## VNiSi [F-43m]
PBEsol results
elastic stiffness constant C$_{12}$: 141.5 GPa
elastic stiffness constant C$_{44}$: 92.70 GPa
largest atomic spin magnetic moment: 0.742 Bohr magnetons